DFT results

Calculations on SrZn₂InGa [No. 107] with r2SCAN yield a formation energy from the elements of -0.4 eV atom⁻¹.